* pyrite-type PdN₂: PBEsol volume per atom 9.6 Å³/atom
* TiNb₄ in R3̄m, #166: HSE06 (remark: without LO-TO splitting) highest phonon wavenumber at q = 0 (without LO–TO splitting) 209 cm⁻¹
* BeHg₄Se₅ in I4̄, #82: N12 volume per atom 26.2 Å³/atom
* Cs₃SbF₆ in R3, #146: PBEsol+D3 (remark: doubtful) harmonic mean of the directional hole effective masses 3.810 m_e